Formula & Theory & Smallest bond length between Ti of the adsorbate and N of the surface [Å] & Shortest Ti(adsorbate)–Ti(surface) bond length [Å] & Smallest bond length between Br of the adsorbate and Ti of the surface [Å] & Smallest bond length between N of the adsorbate and Ti of the surface [Å] & Ti–Br bond length in the adsorbate [Å] & Ti–N bond length in the adsorbate [Å] \\
\hline
adsorbed TiNBr on N/Ti-terminated TiN(100) & rev-vdW-DF2 & 1.93 & 2.74 & 2.87 & 1.84 & 2.53 & 1.78 \\